DFT results

- vapor-phase conversion of Ti(CH₃)Br₃ and Al(CH₃)₃ into Ti(CH₃)₂Br₂ and Al(CH₃)₂Br by exchange of ligands: ωB97X-D3(BJ) transition-state entropy at 298 K and 1 bar (relative to the separated reactants, singlet path, step 2 of 2) -188.1 J/(mol K), zero-point contribution to the transition-state enthalpy (relative to the separated reactants, singlet path, step 2 of 2) 6.0 kJ/mol
- gas-phase oxidative addition Ru(chd)(CO)2 + PH3 → RuH(PH2)(chd)(CO)2, chd: 1,3-cyclohexadiene: ωB97X-D3(BJ) transition-state entropy at 298 K and 1 bar (relative to the separated reactants, singlet path, step 2 of 2) -162.6 J/(mol K), zero-point contribution to the transition-state enthalpy (relative to the separated reactants, singlet path, step 2 of 2) 4.9 kJ/mol
- gas-phase reaction between NiCl₂ and SiF₂ yielding the insertion product Ni(SiClF₂)Cl: ωB97X-D3(BJ) transition-state entropy at 298 K and 1 bar (relative to the separated reactants, triplet path, step 2 of 2) -154.4 J/(mol K), zero-point contribution to the transition-state enthalpy (relative to the separated reactants, triplet path, step 2 of 2) 6.2 kJ/mol
- gas-phase silylation Ni(Me-amd)2 + Si2H6 → Ni(Me-amd)(SiH3) + SiH3N(C(CH3)(NCH3))(CH3), Me-amd: N,N'-dimethylacetamidinate: ωB97X-D3(BJ) (remark: spin-contaminated) transition-state entropy at 298 K and 1 bar (relative to the separated reactants, singlet path, step 2 of 2) -190.4 J/(mol K), zero-point contribution to the transition-state enthalpy (relative to the separated reactants, singlet path, step 2 of 2) 11.3 kJ/mol
- gas-phase ligand-exchange reaction Rh(hfac)(CO)₂ + AlCl₃ → RhCl(CO)₂ + Al(hfac)Cl₂, hfac: hexafluoroacetylacetonate: ωB97X-D3(BJ) transition-state entropy at 298 K and 1 bar (relative to the separated reactants, singlet path, step 2 of 2) -187.3 J/(mol K), zero-point contribution to the transition-state enthalpy (relative to the separated reactants, singlet path, step 2 of 2) 2.3 kJ/mol